According to HSE06 ΔSCF, an O atom (bonded to 1 H at 1.01 Å, 1 Ga at 1.89 Å and 1 In at 2.19 Å; bonded to the added H; 4.7 Å into the amorphous InGaZnO4 from the interface) at Al on Ga's site with added H (charge +1; 6.3 Å into the amorphous InGaZnO4 from the interface) in a stack of a-SiO2 on a-InGaZnO4 (model 2) (remark: atoms' shifts narrowly missed their lab check; one small model of the interface; includes a wider rearrangement of the stack) has a core-level shift (CLS) of O 1s from its mean binding energy inside the pristine (defect-free) amorphous InGaZnO4 of 1.41 eV.